Calculated properties

Mo(NtBu)2(NMe2)2 adsorbed on bare β-Mo2N(001), coverage 0.69 per nm², intact / rev-vdW-DF2 (remark: the same calculation in r2SCAN+rVV10 missed its lab check; the surface is metastable, as it has a lower form) / energy of adsorption, negative when adsorption is favorable -5.05 eV